DFT results

At the DFT (r2SCAN) level, a neutral As vacancy (site 2 of 2) in Al3PAs2 (P3m1) (54-atom cell, from the pure elements) (remark: doubtful: it includes the strain energy of another functional's geometry) shows a formation enthalpy of 4.57 eV.
According to PET-OMat-S (machine-learned potential), a neutral Si vacancy (9-fold site) in NbReSi (P31m) (27-atom cell, from the pure elements) has a formation enthalpy of 2.51 eV.
At the PW91 level, a neutral interstitial H atom in tetragonal C7 Si1 (P-42m) (under +0.8% of biaxial strain in the (001) plane, 32-atom cell, C-rich) (remark: doubtful: it includes the strain energy of another functional's geometry) shows a formation enthalpy of 2.70 eV.
At the LAK level, a neutral Si-on-Ge antisite defect in hexagonal Ge3 N8 Si3 (P-6) (28-atom cell, from the pure elements) (remark: doubtful: it includes the strain energy of another functional's geometry) shows a formation enthalpy of -2.54 eV.
According to DFT-PBEsol, the neutral Ga vacancy in rhombohedral Al1 Ga1 P2 (R3m) (under +4.5% of biaxial strain in the (0001) plane ({111} on the underlying cubic axes), 28-atom cell, from the pure elements) has a formation enthalpy of 4.61 eV.
According to DFT-PBEsol, a neutral interstitial Li atom in tetragonal Hf3 O8 Zr1 (I-42m) (24-atom cell, from the pure elements) has a formation enthalpy of 1.85 eV.
At the MACE-MPA-0+D3(BJ) (machine-learned potential) level, the neutral O vacancy (site 1 of 3) in orthorhombic O8 Si3 Ti1 (Cmmm) (24-atom cell, from the pure elements) shows a formation enthalpy of 6.49 eV.
At the MACE-MPA-0+D3(BJ) (machine-learned potential) level, the neutral O vacancy (next to 2 Pd) in orthorhombic O3 Pd1 Sr2 (Immm) (30-atom cell, from the pure elements) shows a formation enthalpy of 2.89 eV.
According to LAK, the neutral Ru vacancy in orthorhombic RuB<sub>2</sub> (ruthenium diboride) (Pmmn) (24-atom cell, B-rich) (remark: doubtful: it includes the strain energy of another functional's geometry) has a formation enthalpy of 3.29 eV.
According to MACE-MPA-0+D3(BJ) (machine-learned potential), a neutral Zr interstitial in monoclinic S3 Se5 Sn3 Zr1 (Pm) (24-atom cell, from the pure elements) has a formation enthalpy of -2.83 eV.
According to DFT-PBEsol, the neutral P vacancy (next to 1 Al and 3 In) in triclinic Al1 As3 In5 P2 Sb1 (P1) (36-atom cell, from the pure elements) (remark: doubtful: it includes the strain energy of another functional's geometry) has a formation enthalpy of 2.50 eV.
At the MACE-MPA-0 (machine-learned potential) level, the neutral Zn vacancy (site 4 of 4) in rhombohedral Mg1 O5 Zn4 (R3m) (30-atom cell, from the pure elements) shows a formation enthalpy of 4.70 eV.
According to revPBE, the neutral Ge vacancy in trigonal C1 Ge1 Si4 (P3m1) (24-atom cell, from the pure elements) (remark: doubtful: it includes the strain energy of another functional's geometry) has a formation enthalpy of 3.05 eV.
At the DFT-PBE level, a neutral interstitial Li atom in triclinic Ge5 Si5 Sn4 (P1) (28-atom cell, from the pure elements) (remark: doubtful: it includes the strain energy of another functional's geometry) shows a formation enthalpy of 0.21 eV.
At the DFT-PBE level, a neutral N vacancy (site 1 of 3) in In2Ga3N5 (C2) (30-atom cell, from the pure elements) (remark: doubtful: it includes the strain energy of another functional's geometry) shows a formation enthalpy of 2.55 eV.
At the PW91 level, the neutral Hf vacancy in trigonal C1 Hf1 N2 Ti2 (P3m1) (24-atom cell, from the pure elements) (remark: doubtful: it includes the strain energy of another functional's geometry) shows a formation enthalpy of 4.63 eV.